Simulation summary

An O atom (neighbours Ga at 1.89 Å (which has 5 O), Ga at 1.96 Å (6 O), Ga at 1.98 Å (5 O), Ga at 2.04 Å (5 O)) in amorphous Ga-Zn-O with Ga:Zn = 5:1 (defect-free quenched configuration #8, spectral broadening 1 eV, measured ZnO peak used as the energy calibration standard) was studied in LAK with a full core hole on r2SCAN geometries (remark: such values missed their lab check; a learned potential made the glass), where its O K-edge absorption onset at a cross section of 0.25 Mb equals 533.28 eV, its intensity-weighted mean energy of the O K-edge absorption (528–548 eV) equals 539.46 eV, its O K-edge NEXAFS peak position (1st of 2) equals 535.2 eV and its O K-edge NEXAFS peak energy (2nd peak out of 2) equals 539.8 eV.

Within LAK with a full core hole on r2SCAN geometries, an O atom (neighbours Ga at 1.82 Å (which has 5 O), Zn at 1.90 Å (4 O), Zn at 1.94 Å (4 O)) in amorphous Ga-Zn-O with Ga:Zn = 2:1 (defect-free quenched configuration #3, spectral broadening 1 eV, measured ZnO peak used as the energy calibration standard) (remark: such values missed their lab check; a learned potential made the glass) is found to have an O K-edge absorption onset at a cross section of 0.25 Mb of 532.20 eV, an intensity-weighted mean energy of the O K-edge absorption (528–548 eV) of 538.61 eV, an O K-edge NEXAFS peak position (1st of 3) of 535.2 eV, an O K-edge NEXAFS peak energy (2nd peak out of 3) of 538.5 eV and an energy of the 3rd of 3 peaks in the O K-edge XAS spectrum of 542.1 eV.

Within LAK with a full core hole on r2SCAN geometries, an O atom (neighbours Ga at 1.85 Å (which has 4 O), Ga at 1.99 Å (6 O), In at 2.07 Å (6 O)) in amorphous oxide with a metal composition of In:Ga:Zn = 2:2:1 (defect-free, quenched sample 7, rearranged to a lower-energy structure, broadened by 1 eV, energy axis aligned to the experimental ZnO peak) (remark: such values missed their lab check; a learned potential made the glass) is found to have an O K-edge absorption onset at a cross section of 0.25 Mb of 531.88 eV, an intensity-weighted mean energy of the O K-edge absorption (528–548 eV) of 538.63 eV, an O K-edge NEXAFS peak position (1st of 4) of 534.3 eV, an O K-edge NEXAFS peak energy (2nd peak out of 4) of 537.9 eV, an energy of the 3rd of 4 peaks in the O K-edge XAS spectrum of 541.8 eV and a location of the 4th of 4 maxima in the O K-edge absorption cross-section of 545.8 eV.

Within LAK with a full core hole on r2SCAN geometries, the mean spectrum of 8 random O atoms in amorphous Ga-Zn-O with Ga:Zn = 1:5 (defect-free quenched configuration #2, spectral broadening 1 eV, measured ZnO peak used as the energy calibration standard) (remark: such values missed their lab check; a learned potential made the glass) is found to have an O K-edge absorption onset at a cross section of 0.25 Mb of 531.97 eV, an intensity-weighted mean energy of the O K-edge absorption (528–548 eV) of 538.58 eV, an O K-edge NEXAFS peak position (1st of 2) of 535.0 eV and an O K-edge NEXAFS peak energy (2nd peak out of 2) of 537.1 eV.

An O atom (neighbours Ga at 1.99 Å (which has 5 O), Zn at 2.00 Å (6 O), Zn at 2.04 Å (4 O), Ga at 2.05 Å (5 O)) in amorphous Ga-Zn oxide (Ga:Zn = 1:1) (defect-free, quenched sample 4, 1 eV broadening, energy scale calibrated to ZnO's measured peak) was studied in r2SCAN with a full core hole (remark: such values missed their lab check; a learned potential made the glass), where its O K-edge absorption onset at a cross section of 0.25 Mb equals 532.10 eV, its intensity-weighted mean energy of the O K-edge absorption (528–548 eV) equals 538.91 eV, its O K-edge NEXAFS peak position (1st of 2) equals 533.7 eV and its O K-edge NEXAFS peak energy (2nd peak out of 2) equals 539.9 eV.

An O atom (neighbours Zn at 1.86 Å (which has 3 O), Zn at 1.95 Å (4 O), Zn at 2.14 Å (4 O), In at 2.17 Å (5 O); 2.46 Å from the defect) at an O vacancy (charge +2; the missing O was bonded to 1 In and 3 Zn; nearest metals Zn at 2.0 Å, Zn at 2.2 Å, Zn at 2.5 Å, In at 2.6 Å and In at 3.3 Å) in amorphous In-Zn-O with In:Zn = 1:5 (smeared by 1 eV, energy axis anchored to the peak position measured for ZnO) was studied in LAK with a full core hole on r2SCAN geometries (remark: such values missed their lab check; a learned potential made the glass), where its O K-edge absorption onset at a cross section of 0.25 Mb equals 531.61 eV, its intensity-weighted mean energy of the O K-edge absorption (528–548 eV) equals 538.50 eV, its O K-edge NEXAFS peak position (1st of 3) equals 533.1 eV, its O K-edge NEXAFS peak energy (2nd peak out of 3) equals 535.2 eV and its energy of the 3rd of 3 peaks in the O K-edge XAS spectrum equals 538.1 eV.

Within r2SCAN with a full core hole, an O atom (neighbours Zn at 1.90 Å (which has 3 O), Zn at 1.91 Å (3 O), Zn at 1.98 Å (5 O), In at 2.23 Å (5 O); 3.08 Å from the defect) at an O vacancy (charge +2; the missing O was bonded to 4 Zn; nearest metals Zn at 2.5 Å, Zn at 2.6 Å, Zn at 2.6 Å, Zn at 2.9 Å and Zn at 3.0 Å) in amorphous oxide with a metal composition of In:Ga:Zn = 5:1:6 (smeared by 1 eV, energy axis anchored to the peak position measured for ZnO) (remark: such values missed their lab check; a learned potential made the glass) is found to have an O K-edge absorption onset at a cross section of 0.25 Mb of 531.68 eV, an intensity-weighted mean energy of the O K-edge absorption (528–548 eV) of 538.98 eV, an O K-edge NEXAFS peak position (1st of 4) of 532.7 eV, an O K-edge NEXAFS peak energy (2nd peak out of 4) of 536.6 eV, an energy of the 3rd of 4 peaks in the O K-edge XAS spectrum of 539.9 eV and a location of the 4th of 4 maxima in the O K-edge absorption cross-section of 544.5 eV.

An O atom (neighbours Zn at 1.90 Å (which has 4 O), Zn at 1.99 Å (4 O), In at 2.14 Å (6 O), In at 2.42 Å (6 O)) in amorphous In-Ga-Zn oxide (In:Ga:Zn = 3:2:1) (defect-free, quenched sample 7, 1 eV broadening, energy scale calibrated to ZnO's measured peak) was studied in r2SCAN with half a core hole (remark: such values missed their lab check; a learned potential made the glass), where its O K-edge absorption onset at a cross section of 0.25 Mb equals 531.50 eV, its intensity-weighted mean energy of the O K-edge absorption (528–548 eV) equals 538.69 eV, its O K-edge NEXAFS peak position (1st of 3) equals 533.9 eV, its O K-edge NEXAFS peak energy (2nd peak out of 3) equals 537.3 eV and its energy of the 3rd of 3 peaks in the O K-edge XAS spectrum equals 542.4 eV.

An O atom (neighbours Zn at 1.94 Å (which has 4 O), Zn at 1.94 Å (4 O), Zn at 1.98 Å (4 O), Zn at 2.05 Å (4 O)) in a-InGaZnO₄ at a low density of 4.75 g/cm³ (defect-free quenched configuration #4, spectral broadening 1 eV, measured ZnO peak used as the energy calibration standard) was studied in r2SCAN with a full core hole (remark: such values missed their lab check; a learned potential made the glass), where its O K-edge absorption onset at a cross section of 0.25 Mb equals 531.90 eV, its intensity-weighted mean energy of the O K-edge absorption (528–548 eV) equals 538.83 eV, its O K-edge NEXAFS peak position (1st of 3) equals 534.2 eV, its O K-edge NEXAFS peak energy (2nd peak out of 3) equals 537.2 eV and its energy of the 3rd of 3 peaks in the O K-edge XAS spectrum equals 545.3 eV.

An O atom (neighbours Ga at 1.86 Å (which has 4 O), Zn at 2.01 Å (4 O), Zn at 2.01 Å (4 O), Zn at 2.18 Å (4 O); 2.73 Å from the defect) at an O vacancy (charge +2; the missing O was bonded to 4 Zn; nearest metals Zn at 2.1 Å, Zn at 2.4 Å, Zn at 2.5 Å, Zn at 2.9 Å and Ga at 3.0 Å) in amorphous Ga-Zn oxide (Ga:Zn = 1:2) (1 eV broadening, energy scale calibrated to ZnO's measured peak) was studied in LAK with a full core hole on r2SCAN geometries (remark: such values missed their lab check; a learned potential made the glass; includes a lasting rearrangement of the glass), where its O K-edge absorption onset at a cross section of 0.25 Mb equals 531.96 eV, its intensity-weighted mean energy of the O K-edge absorption (528–548 eV) equals 538.40 eV, its O K-edge NEXAFS peak position (1st of 4) equals 535.5 eV, its O K-edge NEXAFS peak energy (2nd peak out of 4) equals 537.7 eV, its energy of the 3rd of 4 peaks in the O K-edge XAS spectrum equals 541.1 eV and its location of the 4th of 4 maxima in the O K-edge absorption cross-section equals 546.8 eV.

An O atom (of a hydroxyl; neighbours Zn at 1.99 Å (which has 4 O), Zn at 1.99 Å (4 O), Zn at 1.99 Å (4 O); H at 1.033 Å; 1.03 Å from the defect) at interstitial H (charge +1; as a hydroxyl; nearest metals Zn at 2.4 Å, Zn at 2.4 Å, Zn at 2.5 Å, Zn at 2.5 Å and In at 3.0 Å) in amorphous In-Zn-O with In:Zn = 1:3 (smeared by 1 eV, energy axis anchored to the peak position measured for ZnO) was studied in r2SCAN with half a core hole (remark: such values missed their lab check; a learned potential made the glass; includes a lasting rearrangement of the glass), where its O K-edge absorption onset at a cross section of 0.25 Mb equals 533.58 eV, its intensity-weighted mean energy of the O K-edge absorption (528–548 eV) equals 540.43 eV, its O K-edge NEXAFS peak position (1st of 2) equals 537.2 eV and its O K-edge NEXAFS peak energy (2nd peak out of 2) equals 541.8 eV.

Within r2SCAN with half a core hole, an O atom (neighbours Zn at 1.95 Å (which has 4 O), In at 2.10 Å (6 O), In at 2.12 Å (6 O), Zn at 2.34 Å (5 O)) in amorphous In-Zn-O with In:Zn = 1:1 (defect-free quenched configuration #5, spectral broadening 1 eV, measured ZnO peak used as the energy calibration standard) (remark: such values missed their lab check; a learned potential made the glass) is found to have an O K-edge absorption onset at a cross section of 0.25 Mb of 531.62 eV, an intensity-weighted mean energy of the O K-edge absorption (528–548 eV) of 538.30 eV, an O K-edge NEXAFS peak position (1st of 3) of 533.9 eV, an O K-edge NEXAFS peak energy (2nd peak out of 3) of 538.0 eV and an energy of the 3rd of 3 peaks in the O K-edge XAS spectrum of 540.4 eV.